## aqueous conversion of [InF3(H2O)4] (pentagonal bipyramidal, singlet) to [InF3(H2O)2] (trigonal bipyramidal, singlet), liquid water as the balancing species
PBE0-D3(BJ)/SMD//B3LYP-D4 with no outer waters results
remark: not checked against measurements
standard ΔG at 25 °C: -9.1 kJ/mol